Computed values

| formula | space group | system | theory | remark | surface energy [J m⁻²] |
|---|---|---|---|---|---|
| Si2OTeF4 | Cmcm, No. 63 | (100) facet | r2SCAN+rVV10 | - | 0.11 |
| MgAlTe2I | I-42d | (106) surface | r2SCAN+rVV10 | may be polar | 0.50 |
| MoN | P6_3/mmc, No. 194 | (20-21) facet | r2SCAN | - | 2.20 |
| LiYCuAl | F-43m, No. 216 | (331) facet | r2SCAN | - | 1.22 |
| Rb2Bi6O3S6Cl2 | P-1 | (001) surface | r2SCAN+rVV10 | - | 0.15 |
| Cs2Cu2ThS4 | Pnnm | (100) surface | r2SCAN | - | 0.24 |
| CaRu2B2 | Fddd, No. 70 | (010) facet | r2SCAN | - | 1.76 |
| Ba5Bi2O2 | P4/mmm, No. 123 | (102) facet | r2SCAN+rVV10 | - | 0.59 |
| CuInTiS4 | P4_122, No. 91 | (210) facet | r2SCAN+rVV10 | may be polar | 0.72 |
| Ti3V5Co8Cu3Si8 | Pmm2, No. 25 | (110) facet, no spin | r2SCAN | may be polar | 2.59 |
| Ti2Ta2O9 | C2/c, No. 15 | (111) facet | r2SCAN | - | 1.04 |
| CaY7Si3O16(AsO4) | P1, No. 1 | (112) facet | r2SCAN | - | 1.22 |